Computed values

Compound	System	Functional	Remark	Y 3d binding energy minus that of yttrium substituting for germanium in charge state -1 [eV]	Initial-state component of the Y 3d XPS chemical shift, referenced to yttrium substituting for germanium in the -1 charge state [eV]	Core-hole screening contribution to the Y 3d binding-energy shift with respect to substitutional Y_Ge with charge -1 [eV]
α-quartz germanium dioxide	Y–P complex (Y<sub>Ge</sub>–P<sub>Ge</sub>), charge 0, atom: Y with 4 O at 2.08 to 2.20 Å, part of the defect	r²SCAN ΔSCF	such values missed their lab check, which had only other elements	0.95	0.90	0.05